L12 CrPt3 (space group Pm-3m) by GGA-PBEsol => formation enthalpy -0.24 eV/atom
CoSiGe (space group P4/nbm), (2,2) superlattice by SevenNet-l3i5 (machine-learned potential) => incompressibility 143 GPa
Ti2Ni3 (space group I4/mmm) by MACE-MPA-0 (machine-learned potential) => shear modulus (VRH average) 30.96 GPa, VRH Young's modulus 86.25 GPa, elastic stiffness constant C11 156.4 GPa, elastic stiffness constant C12 152.0 GPa, elastic stiffness constant C13 96.82 GPa, elastic stiffness constant C33 204.2 GPa
CrHfCN (space group I-4m2), 1 + 1 superlattice by GAM (remark: doubtful: it includes the strain energy of another functional's geometry) => formation enthalpy -0.10 eV/atom
La2AgAuO4 (space group P-1), (1,1) superlattice by SevenNet-0+D3(BJ) (machine-learned potential) => shear modulus (VRH average) 29.47 GPa, VRH Young's modulus 80.23 GPa, maximum zone-centre phonon frequency ω_max of the modelled cell 550.3 1/cm, isotropic Poisson ratio (VRH) 0.361, longitudinal sound velocity v_l (polycrystalline) 4.271 km s⁻¹, transverse elastic wave velocity in the polycrystal 1.992 km s⁻¹
Ba2HFI2 (space group P2_1/m), (2,2) superlattice by r²SCAN => volume per atom 29.2 Å³/atom
CrCu2In (space group Fm-3m) by GGA-PBEsol => computed bandgap energy 0.00 eV
Cu3Ag3Al2 (space group Pmm2), (1,1) superlattice by WC => N(E) within ~0.4 eV of E_F 0.312 states/eV per atom